First-principles data

formula  case  theory  remark  result
OH-terminated α-cristobalite SiO2(101) with 4.9 OH nm⁻² as single silanols  reaction O-B(OMe)2* + H2O → O-B(OH)(OMe)* + MeOH (co-reactant's ligand exchange; following O-H* + B(OMe)3 → O-B(OMe)2* + MeOH; the grafted B is bonded to one O of the surface), 1.63 nm² surface cell  rev-vdW-DF2//r²SCAN+rVV10  r2SCAN+rVV10 missed its lab check on barriers; a higher saddle may lie on the way  E(TS) − E(adsorbed reactants) 0.77 eV; transition-state energy relative to the separated reactants 0.06 eV; reverse barrier from the adsorbed products 0.47 eV; effective activation barrier E_eff (maximum height of any state above any preceding state, desorption included) 1.06 eV
H-terminated Ge(110) (one H per surface Ge atom)  etch step (*Ge)(*GeH)Ge(OH)2 + H2O(g) + H2O(g) → (*Ge)Ge(OH)3 + *GeH2 + H2O(g) (H2O breaking the Ge-Ge chain bond, with a second H2O as the proton's relay; once the site has reacted with 1 H2O), 1.36 nm² supercell  r²SCAN+rVV10  this method missed its lab check on barriers; a higher saddle may lie on the way; the saddle covers only a later part of the step  E(TS) − E(adsorbed reactants) 1.84 eV; transition-state energy relative to the separated reactants 0.82 eV